Calculated properties

We ran r2SCAN on Y$_4$HfN$_5$ (yttrium hafnium nitride) (I4/m) and found that its average volume per atom is 13.9 Å^3/atom.
When F-43m ZnSe(110) on Pnma ScAlO3(100) is calculated with r2SCAN+rVV10, the interfacial work of separation is 0.549 J/m^2, the minimum distance across the interface d$_{min}$ is 1.98 angstrom and the interface dipole barrier is 0.808 eV.
When cubic ZnS(110) contacted by cubic Mo$_3$Si(110) is calculated with r2SCAN+rVV10 with HSE06 band edges (remark: this method failed a lab check: a barrier's change between two metals on one substrate), the barrier height Φ$_{Bn}$ is 1.46 eV and the barrier height Φ$_{Bp}$ is 1.95 eV.
When Sc$_3$MnO (scandium manganese oxide) (Pm$\bar{3}$m) is calculated with r2SCAN, the energy released on reaction with solid magnesium is 0.21 eV per Mg atom and the first-step mass gain due to Mg uptake is 9.3 %.
We ran r2SCAN+rVV10 with HSE06 band edges on orthorhombic CsPbBr$_3$(010) with a cubic CsCl(110) overlayer, fit 2 and found that its valence band offset (CsCl relative to CsPbBr$_3$) is -1.84 eV and its conduction band offset (CsCl relative to CsPbBr$_3$) is 3.08 eV.
We ran HSE06 with r2SCAN's spin-orbit shift on the ZrSe$_2$/MoSeS vdW heterojunction and found that its calculated band gap E$_g$ of MoSeS is 1.94 eV and its calculated band gap E$_g$ of ZrSe$_2$ is 1.08 eV.
When cubic CdTe(110) with a tetragonal Ba$_2$PbO$_4$(110) overlayer is calculated with r2SCAN+rVV10 with HSE06 band edges, the valence band offset (Ba$_2$PbO$_4$ relative to CdTe) is -1.65 eV and the conduction band offset (Ba$_2$PbO$_4$ relative to CdTe) is -0.534 eV.
When a film of tetragonal HfSiS(001) on tetragonal ZnGa$_2$S$_4$(100) is calculated with r2SCAN+rVV10, the minimum distance across the interface d$_{min}$ is 3.25 angstrom and the interface dipole barrier is 0.0884 eV.
We ran r2SCAN+rVV10 with HSE06 band edges on the Rh(001)–corundum-type In$_2$O$_3$(01$\bar{1}$2) interface and found that its barrier height Φ$_{Bn}$ is 0.0412 eV.
We ran r2SCAN+rVV10 on R-3c AlF3(01-12) on Cmc21 Ge2ON2(010) and found that its interfacial work of separation is 1.46 J/m^2, its minimum distance across the interface d$_{min}$ is 1.79 angstrom and its interface dipole barrier is 2.08 eV.
We ran r2SCAN+rVV10 on the BiTeCl/PtSe$_2$ vdW heterojunction and found that its areal binding energy is 11.0 meV/Å^2, its interface spacing is 3.37 angstrom and its interfacial dipole step ΔV is 0.00921 eV.
When hexagonal WSe$_2$(0001) with a cubic Ar(111) overlayer is calculated with r2SCAN+rVV10 with HSE06 band edges, the valence band offset (Ar relative to WSe$_2$) is -5.86 eV and the conduction band offset (Ar relative to WSe$_2$) is 3.13 eV.